Simulation summary

| Formula | Symmetry | Case | experimental value | Functional | Remark | Result |
|---|---|---|---|---|---|---|
| GaAlSb2 (gallium aluminum antimonide) | #26 | (010) face, 7.5 Å film | - | PBE | - | electron affinity 3.75 eV |
| TaNbN2 (tantalum niobium nitride) | #187 | - | - | PBE | - | formation energy -1.11 eV/atom |
| RuNiSi4 (ruthenium nickel silicide) | #123 | - | - | PBE | - | density of states within about 0.2 eV of the Fermi level 0.362 states/eV per atom; shear modulus (Hill average) 43.17 GPa; Young's modulus (Hill average) 118.6 GPa; elastic constant C11 205.5 GPa; elastic constant C12 111.1 GPa; elastic constant C13 144.0 GPa |
| bcc In(111) slab | - | 20.4 Å film | In (tetragonal, In type, I4/mmm): work function 4.08 eV | r2SCAN | - | work function 3.96 eV |
| GaPO4(100) slab | #82 | 4.9 Å film | - | PBEsol | - | mean distance to the nearest neighbour 1.582 Å; distance between the film's outermost nuclei 4.326 Å; shortest distance between two atoms 1.464 Å |
| BaSeS | Cc | (010) surface, 9.9 Å film | - | PBE | - | mean distance to the nearest neighbour 2.561 Å; distance between the film's outermost nuclei 8.050 Å; shortest distance between two atoms 2.259 Å |
| GeSnSSe(11-20) slab | #160 | 6.0 Å film | - | HSE06@PBE | - | calculated band gap 0.82 eV |
| brucite MgH2O2 | #164 | nanosheet, 1 layer | - | PBE+D3(BJ) | - | electron affinity 1.20 eV |
| Ba2LaNbO6 (barium lanthanum niobium oxide) | #12 | Cl_O (5-fold site), 16.7% Cl | - | r2SCAN | - | net spin moment of the cell 1 μB; largest spin moment on one atom 0.642 μB |
| LaNiBN(001) slab | #129 | 7.5 Å film | - | PBE | - | density of states within about 0.2 eV of the Fermi level 0.616 states/eV per atom |
| δ-AuSn(11-20) slab | #194 | 6.5 Å film | - | PW91 | doubtful: it includes the strain energy of another functional's geometry | surface energy 0.61 J/m2 |
| MgMnGe | P4/nmm | (001) surface, 19.3 Å film | - | PBEsol | - | surface energy 0.91 J/m2 |